First-principles data

formula	method	E − E_start [eV]
HfO2: monoclinic HfO2 with 1 Al and 1 H added, and 1 Hf and 2 O removed, structure 06a168	PBEsol	-3.01
C: diamond with 1 Si added and 2 C removed, structure 7636f7	PBEsol	-4.62
Si: the Si(001) surface with 1 P and 1 H added, structure a011e9	PBEsol	-1.62
SiC: 4H-SiC with 3 O added, structure 51ecd9	r2SCAN meta-GGA	-0.16
TiN: the TiN(001) surface with 2 O, 1 W and 3 H added, structure 37c3cc	PBEsol	-0.10
SiO2: α-quartz with 1 O and 1 P added, and 1 Si removed, in charge state +1, structure b51e67	PBEsol	-2.10
GaN: GaN with 1 C and 1 Mg added, and 2 Ga and 1 N removed, in charge state −2, structure 4b38c0	r2SCAN meta-GGA	-0.79